We ran rev-vdW-DF2 on an ordered monolayer of the thiol C6HF5S (R-SH → RS* + ½ H2, R = pentafluorophenyl) on clean Ag(111) (3.97 molecules per nm², 2 per cell) (remark: without the metal adatoms that real thiolates bind) and found that its mean count of surface attachment bonds is 3 per molecule and its bond length ⟨r(S_mol–Ag_surf)⟩ is 2.62 Å.
We ran rev-vdW-DF2 on an ordered monolayer of the phosphonic acid C6H2F5O3P (R-PO(OH)2 → RPO3H* + H*, R = pentafluorophenyl, H* on a surface anion) on bare AlN(10-10) (2.59 molecules per nm², 2 per cell) (remark: protons moved, so the layer isn't quite the equation's product) and found that its mean count of surface attachment bonds is 2 per molecule and its bond length ⟨r(O_mol–Al_surf)⟩ is 1.77 Å.
We ran rev-vdW-DF2 on an ordered monolayer of the sulfonic acid C6H6O3S (R-SO3H → RSO3* + H*, R = phenyl, H* on a surface anion) on clean β-Ga2O3 (010) surface (2.91 molecules per nm², 2 per cell) and found that its mean count of surface attachment bonds is 1.5 per molecule and its bond length ⟨r(O_mol–Ga_surf)⟩ is 1.94 Å.
When an ordered monolayer of the thiol C6H6S (R-SH → RS* + ½ H2, R = phenyl) on clean β-Mo2N (001) surface (3.69 molecules per nm², 2 per cell) is calculated with rev-vdW-DF2 (remark: r2SCAN+rVV10's magnetism here may be an artefact; a ring has leant over, and binds through its carbons), the mean count of surface attachment bonds is 5 per molecule, the bond length ⟨r(S_mol–Mo_surf)⟩ is 2.57 Å and the bond length ⟨r(C_mol–Mo_surf)⟩ is 2.46 Å.
We ran rev-vdW-DF2 on an ordered monolayer of the phosphonic acid C6H7O3P (R-PO(OH)2 → RPO3H* + ½ H2, R = phenyl) on bare Ni(111) (3.85 molecules per nm², 2 per cell) and found that its mean count of surface attachment bonds is 3 per molecule and its bond length ⟨r(O_mol–Ni_surf)⟩ is 2.07 Å.
When an ordered monolayer of the carboxylic acid C7HF5O2 (R-COOH → RCOO* + H*, R = pentafluorophenyl, H* on a surface anion) on anatase-type TiO2 with a clean exposed (101) plane (2.58 molecules per nm², 1 per cell) is calculated with rev-vdW-DF2, the mean count of surface attachment bonds is 2 per molecule and the bond length ⟨r(O_mol–Ti_surf)⟩ is 2.09 Å.
When an ordered monolayer of the phosphonic acid C6H7O3P (R-PO(OH)2 → RPO3H* + ½ H2, R = phenyl) on clean Pt(111) (3.75 molecules per nm², 1 per cell) is calculated with rev-vdW-DF2, the mean count of surface attachment bonds is 2 per molecule and the bond length ⟨r(O_mol–Pt_surf)⟩ is 2.16 Å.
We ran rev-vdW-DF2 on an ordered monolayer of the thiol C7H8S (R-SH → RS* + H*, R = benzyl, H* on a surface anion) on bare m-ZrO2(-111) surface (2.25 molecules per nm², 1 per cell) and found that its mean count of surface attachment bonds is 2 per molecule and its bond length ⟨r(S_mol–Zr_surf)⟩ is 2.75 Å.
When an ordered monolayer of the thiol C6HF5S (R-SH → RS* + H*, R = pentafluorophenyl, H* on a surface anion) on clean rutile SnO2 (110) surface (3.11 molecules per nm², 2 per cell) is calculated with rev-vdW-DF2 (remark: sensitive to the slab's thickness), the mean count of surface attachment bonds is 1 per molecule and the bond length ⟨r(S_mol–Sn_surf)⟩ is 2.57 Å.
We ran rev-vdW-DF2 on an ordered monolayer of the alkyne C8H6 (R-C≡CH → RCC* + ½ H2, R = phenyl) on bare NiAl(110) (4.33 molecules per nm², 2 per cell) and found that its mean count of surface attachment bonds is 4.5 per molecule, its bond length ⟨r(C_mol–Ni_surf)⟩ is 1.99 Å and its bond length ⟨r(C_mol–Al_surf)⟩ is 2.25 Å.